non-crystalline In-Zn oxide of metal composition In:Zn = 1:5, O atom (bonded to 1 In and 3 Zn; to 1 In and 4 Zn without the defect; 2.87 Å from the defect) at an O vacancy holding one H (charge +1; as H on metal; the missing O was bonded to 1 In and 3 Zn; nearest metals Zn at 2.0 Å, Zn at 2.2 Å, In at 2.6 Å, Zn at 2.7 Å and Zn at 3.2 Å)
functional: DFT (r2SCAN)
remark: such values missed their lab check; a learned potential made the glass
¹⁷O C_Q: -4.27 MHz
asymmetry η$_{Q}$ of the quadrupole coupling tensor: 0.14

Al-for-Si substitution near the SiO$_{2}$/Si$_{3}$N$_{4}$ interface, 1.1 Å into the amorphous SiO2 from interface 2, at a site bonded to 1 N + 3 O
functional: hybrid DFT (HSE06)
remark: one site in one model
total spin magnetisation in charge state -1: 0.00 Bohr magnetons
minimum bond length at the Al atom (Al–O bond), charge state -1: 1.736 Å
IAO partial charge on Al (charge state -1): 1.31 e

Re atom inserted into amorphous TiSi, relaxed from the largest voids, mean over sites
functional: DFT (r2SCAN)
remark: not checked against measurements; a learned potential made the glass
solution energy referenced to bulk Re: -0.02 eV

wurtzite AlN [P63mc], Co on Al's site, charge 0, spin 2, about Cs symmetry, nucleus: N with 3 Al at 1.88 to 1.91 Å and 1 Co at 1.93 Å, 1.93 Å from the atom with the most spin, mean of 3 alike
functional: r2SCAN on HSE06 geometries
quadrupolar coupling constant C$_{Q}$ for nitrogen-14: 0.70 MHz
net unpaired spin inside the atomic Voronoi polyhedron: 0.219 electrons

Si(111)–OH at 100% coverage of the Si atop sites, band of the Mo-Cl stretch of Cl bonded to Mo (mixed with the torsion of OH bonded to Si; skeletal bend at Mo bonded to Cl and three O; one mode per cell) at the reacting site after the step O-H* + MoO2Cl2 → O-MoO2Cl* + HCl, 1.2 nm² cell
functional: DFT-PBEsol
remark: not checked against measurements; an idealized termination; the product may have lower forms; rough, from few k-points
IR intensity per cell summed over both in-plane directions: 20 km/mol

non-crystalline In–Ga–Zn oxide with [In]:[Ga]:[Zn] = 5:1:6, In atom (bonded to 6 O at 2.15 to 2.25 Å), defect-free, quenched sample 7
functional: r2SCAN with semicore states
remark: such values missed their lab check, which had only other elements; a learned potential made the glass
¹¹⁵In quadrupole coupling C_Q (eQV_zz/h): -165 MHz

trigonal V$_{2}$N [P$\bar{3}$1m], silicon-on-nitrogen substitution (Si$_\text{N}$), the lowest of the inequivalent sites
functional: PBEsol on r2SCAN geometries
remark: not checked against measurements
solution energy of Si relative to bulk Si and N$_{2}$: 5.77 eV

tetragonal MoSi$_{2}$ [I4/mmm], vacancy-mediated migration of iridium, on Mo's site, paired with a vacancy of Mo
functional: optB86b-vdW on r2SCAN geometries
remark: not checked against measurements; an upper bound; activation energies built on it missed their lab check
activation energy for migration within the (001) plane: 5.80 eV
E$_{m}$ (3D), upper bound: 8.75 eV
energy of the highest solute–vacancy exchange transition state above the lowest-energy solute–vacancy pair: 4.10 eV

Ti on the Si site near the interface of Si$_{4}$O$_{5}$N$_{2}$ on Si(001), 1.5 Å into the amorphous Si4O5N2 from interface 2, at a site bonded to 1 N + 3 O
functional: TASK
remark: one site in one model; shallow levels aren't counted
charge state of lowest formation energy over the whole Si band gap: 0.00 e

amorphous InGaZnO4 of low density (5.53 g/cm³), Ga atom (bonded to 4 O; 2.77 Å from the defect) at interstitial H (charge -1; as H on metal; nearest metals Ga at 1.5 Å, Ga at 2.7 Å, Ga at 2.8 Å, Ga at 3.2 Å and Zn at 3.3 Å)
functional: DFT (r2SCAN)
remark: not checked against measurements; a learned potential made the glass; usually not the lowest form at this charge; includes a lasting rearrangement of the glass; without the cell's charged background, about 0.2 eV higher per unit of positive charge; with the core hole its sign may differ
Ga 1s binding energy shift in the initial-state approximation, relative to the Ga mean in the pristine film: -0.07 eV
initial-state gallium 1s core-electron binding energy minus that of the same atom without the defect: 0.29 eV

V_O with 2 added F near the a-La$_{2}$O$_{3}$/a-HfO$_{2}$ interface, 0.5 Å into the amorphous HfO2 from interface 1
functional: hybrid DFT (HSE06)
remark: one site in one model; a metastable level; includes a wider rearrangement of the stack; involves a charge at which the stack's own anions bond to each other; its depth differs with its charge; this method missed its lab check
E$_{t}$ − E$_{v}$ (+2/+1), a-La$_{2}$O$_{3}$: 2.20 eV

Ag(111) (clean surface), ordered monolayer of the sulfonic acid C6H6O3S (R-SO3H → RSO3* + ½ H2, R = phenyl), 4.63 molecules per nm², 2 per cell
functional: rev-vdW-DF2
remark: this kind of calculation missed its lab check; such changes were mostly too negative
change in work function after coating (Δφ): -1.12 eV

perovskite BaTiO3 with 4 La for Ba and 4 Sc for Ti in 8 formula units, one quasi-random cell, stress-free, space group Cc
functional: r2SCAN+rVV10
remark: not checked against measurements
computed bandgap: 3.0 eV

bare Al(111), surface Al atom (bonded to 8 Al, and to O of the adsorbate; level with the adsorbate-free surface's top heavy atom) beside reacted W(CO)6 (split into C6O5W (on Al) and O (on Al)), coverage 0.91 per nm²
functional: PBEsol ΔSCF on r2SCAN+rVV10 geometries
remark: its lab check passed, but had no case like this; other products may be lower
Al 2p3/2 core-level binding energy relative to E$_{F}$ (calibrated against one experimental peak): 73.09 eV
Al 2p3/2 core-level shift with respect to the substrate line: 0.45 eV

non-crystalline In–Ga–Zn oxide with [In]:[Ga]:[Zn] = 1:4:1, O atom (bonded to 4 Ga; to 3 Ga without the defect; 3.81 Å from the defect) at an O vacancy holding one H (charge -1; as H on metal; the missing O was bonded to 1 In, 1 Ga and 2 Zn; nearest metals Zn at 1.9 Å, Zn at 2.0 Å, Ga at 2.2 Å, In at 2.2 Å and Ga at 3.4 Å)
functional: DFT (r2SCAN)
remark: such values missed their lab check; a learned potential made the glass; metals trap two of the electrons, and in HSE06 such forms are almost never as stable as charge +1; includes a lasting rearrangement of the glass
¹⁷O C_Q: -4.76 MHz
asymmetry η$_{Q}$ of the quadrupole coupling tensor: 0.84

cubic BN, carbon–magnesium complex (C$_\text{B}$–Mg$_\text{B}$), charge -1, spin 1/2, about C1 symmetry, nucleus: B with 4 N at 1.54 to 1.59 Å, 2.55 Å from the atom with the most spin
functional: hybrid DFT (HSE06)
remark: this charge is never the stable one
¹¹B nuclear quadrupole coupling eQV_zz/h: 0.30 MHz
asymmetry of the EFG tensor: 0.58
net unpaired spin inside the atomic Voronoi polyhedron: 0.017 electrons
integrated s spin density inside the atomic PAW sphere: 0.002 electrons
p-projected spin magnetization within the atom's PAW sphere: 0.009 electrons

reconstructed fluorinated wurtzite ZnO(10$\bar{1}$0) surface bearing F, after replacement of 2.2 O atoms per nm² with 2 F each, 1.34 nm² cell
functional: HSE06//r2SCAN+rVV10
remark: a rebuilt layer, which a real surface needn't reach
modification-induced vacuum level shift, measured against the potential deep inside the slab: 0.03 eV

hexagonal SiC [P6$_{3}$mc], Li interstitial at the Si-core 90° basal Shockley partial dislocation, 4H polytype, Burgers vector 1/3⟨1-100⟩, line along ⟨11-20⟩, glide plane (0001), core structure: glide set, with the single-period reconstruction, one defect per 12.3 Å of line
functional: DFT (r2SCAN)
remark: this method missed its lab check in Si; the clean core has a lower form, which was corrected for
segregation energy to the dislocation for charge state +1, sign chosen so that positive means attraction: 0.36 eV

reduced-density amorphous SiO$_{2}$, reaction Si-O + HCl → Si-Cl + H-O of one molecule with one Si-O bond, at one 1.64 Å bond picked for a low product, with the attacked Si bonded to 4 O, and the leaving O to 2 Si at an angle of 134° to the bond, at the transition state
functional: r2SCAN+rVV10
remark: the glass is a bond-switching model
Si–O distance (attacked atom to leaving atom): 1.88 Å
internuclear distance r between the attacked silicon and the chlorine of the attacking molecule: 2.43 Å
d(Cl_molecule–H_transferred): 1.89 Å
distance of the transferred hydrogen atom from the leaving oxygen atom: 1.02 Å

Si$_{40}$C$_{44}$H$_{60}$ model of a-SiC:H at 42 at% H, reaction Si-Si + CH3OH → Si-OCH3 + H-Si of one molecule with one Si-Si bond, at one 2.4 Å bond picked for a low transition state and for a low product, with the attacked Si bonded to 3 C and 1 Si, and the leaving Si to 3 C and 1 Si at angles of 96°, 101° and 118° to the bond
functional: r2SCAN+rVV10
remark: barely checked against measurements; the glass is a bond-switching model; probably about 0.2 eV too low, to judge by coupled cluster on molecules
E$_{TS}$ (vs. free gas + empty glass): 1.19 eV
activation barrier ΔE‡ referenced to the molecule's most stable precursor state at the bond: 1.68 eV

(0001)-oriented β-Si$_{3}$N$_{4}$ with surface concentrations of 6.0 × 10¹⁴ NH$_{2}$/cm² and 6.0 × 10¹⁴ NH/cm², N atom (in Cl4H3N2Si2; bonded to 2 H and N; donating an H bond to N) of the adsorbed product of the step N-Si(SiCl3)Cl2* + N2H4 → N-Si(SiCl3)Cl(NHNH2)* + HCl (earlier: Si2Cl6 binds at N-H and loses Cl as HCl; SiCl3 = trichlorosilyl), coverage 0.67 per nm²
functional: PBEsol ΔSCF on r2SCAN+rVV10 geometries
remark: its lab check passed, but had no case like this; the product may have lower forms
N 1s BE (vs. E$_{vac}$ of the adsorbate-free surface, one-point calibration to experiment): 404.27 eV
N 1s core-level shift with respect to the substrate line: 3.72 eV

reaction MoCp2Cl2* → MoCp2Cl* + Cl* on Mo(110) precovered with 6.8 Cl per nm², 1.75 nm² cell
functional: optB88-vdW//rev-vdW-DF2
remark: the same calculation in rev-vdW-DF2 missed its lab check on clean surfaces' barriers; an adsorbed state may be short-lived; no saddle, as the path falls straight to the products
activation energy along the proposed path, from the adsorbed reactant: 0.22 eV

amorphous In-Ga-Zn oxide (In:Ga:Zn = 1:3:2), Zn atom (bonded to 4 O at 1.92 to 2.11 Å), defect-free, quenched sample 6
functional: r2SCAN with semicore states
remark: such values missed their lab check; a learned potential made the glass
⁶⁷Zn quadrupole coupling constant (C_Q): 19.8 MHz

zircon-type ZrSiO$_{4}$, fluorine-on-oxygen substitution (F$_\text{O}$), net spin 1 μB at charge 0 and 0 μB at charge -1, in a metastable form at charge 0
functional: DD-r2SCAN
remark: one charge is never the lowest (negative U); such values missed their lab check
vertical emission energy for radiative electron capture at charge state 0: 0.34 eV
Franck-Condon photoionization energy for electron release from charge -1: 4.07 eV
vertical transition energy for radiative hole capture, initial charge state -1: 3.61 eV
optical ionization energy (vertical) for hole detrapping from charge 0: 7.34 eV